Computed values

TiCu2 (space group P6/mmm) was studied in PBEsol, where its ΔEf equals -0.13 eV/atom.

Within GAM, Cs2Pb2O3 (space group R-3m) is found to have a ΔEf of -1.10 eV/atom.